{"compound": "amorphous InGaZnO4 (cooled at 3 K/ps)", "system": "Zn atom (bonded to 4 O at 1.86 to 2.09 Å), defect-free, quenched sample 2", "method": "r²SCAN", "remark": "such values missed their lab check; a learned potential made the glass", "quadrupole coupling C_Q of ⁶⁷Zn [MHz]": -26.6, "field-gradient asymmetry η": 0.81}
{"compound": "clean NiSi(010) slab (Miller indices referred to the Pnma cell with b shortest)", "system": "C atom (in CH3; bonded to 3 H, and to Si of the surface) of reacted AlMe2Cl (split into CH3AlCl (on Ni and Si) and CH3 (on Si)), coverage 0.89 per nm²", "method": "RPBE ΔSCF on r2SCAN+rVV10 geometries", "remark": "not checked against measurements; the thin slab distorts; the surface is metastable, as it has a lower form; other products may be lower", "core-level C 1s binding-energy shift (relative to C bonded to 3 H and Al in gaseous AlMe2Cl, after adding the adsorbate-free surface's work function) [eV]": -1.77}